r2SCAN+rVV10 gives Ag4MnTe4 (I-42m) (remark: without LO-TO splitting) a highest zone-center phonon frequency of 172 cm⁻¹.
r2SCAN+rVV10 predicts that 2H-chromium disulfide (remark: without LO-TO splitting) has a highest zone-center phonon frequency of 464 cm⁻¹.